| formula | space group | method | D_calc [g/cm3] | formation energy ΔEcp relative to the most competing phases [meV atom⁻¹] | atomisation energy per atom [eV per atom] | total DOS at the Fermi energy [per eV per atom] |
|---|---|---|---|---|---|---|
| Cu2PdGa | F-43m | PBE | 9.30 | 69 | 3.60 | 0.34 |